crystal  space group  system  theory  MLIP-BTE fraction of phonon thermal conductivity arising from intermode tunneling at 600 K [%]  fractional four-phonon scattering rate Γ_4/Γ_tot of heat-carrying phonons at 600 K from the Boltzmann transport equation (BTE) using an ML interatomic potential [%]  phonon mean free path at 50% cumulative lattice thermal conductivity at 600 K (BTE, machine-learning potential) [nm]  lattice contribution to the a-axis thermal conductivity at 600 K (MLFF + BTE) [W m⁻¹ K⁻¹]  BTE-calculated LTC along the b axis at 600 K using a machine-learning force field (MLFF) [W m⁻¹ K⁻¹]  lattice thermal conductivity along the c axis at 600 K (BTE, MLIP) [W m⁻¹ K⁻¹]
beryllium chromite (BeCr2O4)  Pnma  temperature: 600  Boltzmann equation in PET-OMat, on a structure that the potential relaxed and DFT didn't  3.22  3.9  41.8  15.64  19.76  18.90